Calculated properties

| Compound | Space group | Case | Theory | Remark | Result |
|---|---|---|---|---|---|
| BeCd5Te6 | P3m1 | biaxial ε_∥ = +2.4%, (11-20) plane | r2SCAN | - | hole effective mass (harmonic mean over directions) 0.282 m_0; elastic strain energy 7.468 meV atom⁻¹; mean biaxial stress (tension positive) 1.569 GPa |
| RbTlAu2I4 | I222 | - | GAM | - | hole effective mass (harmonic mean over directions) 1.302 m_0 |
| MgCd2S3 | P3m1 | - | WC | - | hole effective mass (harmonic mean over directions) 0.390 m_0 |
| SrLaInO4 | I4mm | - | r2SCAN | - | hole effective mass (harmonic mean over directions) 0.710 m_0 |
| BaIn2O4 | R-3m | - | SCAN+rVV10 | doubtful | hole effective mass (harmonic mean over directions) 2.643 m_0 |
| Y2TeO6 | I-42m | - | PBEsol | doubtful: two programs disagree under PBEsol | hole effective mass (harmonic mean over directions) 2.002 m_0 |
| C10H8Br2Cl2N2Pd | P-1 | pressure: 0.5 GPa | rVV10 | doubtful | hole effective mass (harmonic mean over directions) 3.693 m_0 |
| Sn6H16O4P2 | P-1 | (100) plane strained biaxially by +1.5%, remaining dimensions unchanged | r²SCAN+D3(BJ) | - | hole effective mass (harmonic mean over directions) 1.410 m_0; elastic strain energy 0.642 meV atom⁻¹; mean biaxial stress (tension positive) 0.459 GPa |
| C14H12N2O4 | P-1 | biaxial ε_∥ = -1.6%, (001) plane | r²SCAN+rVV10 | doubtful: the cell may not be fully relaxed | hole effective mass (harmonic mean over directions) 3.650 m_0 |
| Cs2CdSbH | P21/m | - | r2SCAN | doubtful | hole effective mass (harmonic mean over directions) 2.518 m_0 |
| ZnTa2O6 | C2 | biaxial ε_∥ = +2.4%, (001) plane | r2SCAN | - | hole effective mass (harmonic mean over directions) 1.940 m_0; mean biaxial stress (tension positive) 6.234 GPa |
| Pb3Ti2SnO9 | Cm | - | AM05 | - | hole effective mass (harmonic mean over directions) 0.643 m_0 |